* AlSi<sub>2</sub>As (space group I-42d, tetragonal): r2SCAN+rVV10 magnetic moment 0.00 μ_B/atom
* NaCl-type NpTe: r²SCAN magnetic moment 0.00 μ_B/atom
* Cr2TeO6 (space group P42/mnm): r2SCAN+rVV10 magnetic moment 0.00 μ_B/atom
* Li<sub>3</sub>AlS<sub>3</sub> (space group C2/m, monoclinic): r2SCAN+rVV10 magnetic moment 0.00 μ_B/atom
* Ba2BiSbO6 (space group C2/m): PBE magnetic moment 0.00 μ_B/atom
* Cu<sub>2</sub>Mg<sub>2</sub>O<sub>5</sub> (space group P-1, triclinic): r2SCAN+rVV10 magnetic moment 0.00 μ_B/atom
* Ba<sub>2</sub>HfSnO<sub>6</sub> (space group P4/mmm, tetragonal): r²SCAN magnetic moment 0.00 μ_B/atom
* TlTeBrF<sub>6</sub> (space group R3m, rhombohedral): r2SCAN+rVV10 magnetic moment 0.00 μ_B/atom
* La<sub>2</sub>Mo<sub>5</sub>O<sub>2</sub>N<sub>7</sub> (space group P4/mmm, tetragonal): r²SCAN magnetic moment 0.00 μ_B/atom
* AgUF6 (space group P42/mcm): r2SCAN+U magnetic moment 0.00 μ_B/atom
* VReCl6 (space group Pnnm): PBE+U magnetic moment 0.00 μ_B/atom
* CsLiPt (space group P4/nmm, tetragonal): PBE magnetic moment 0.00 μ_B/atom